Calculated properties

compound; space group; case; theory; remark; substitution energy E_sub [eV]
Mg2La3Au3Sn; Amm2, orthorhombic; substitutional gallium impurity at the magnesium site (Ga_Mg), 1 in 8; r²SCAN; -; -0.13
Ba3PAs; Cmmm, orthorhombic; substitutional selenium impurity at the arsenic site (Se_As) (4-fold site), 1 in 6; HSE06; doubtful; -1.09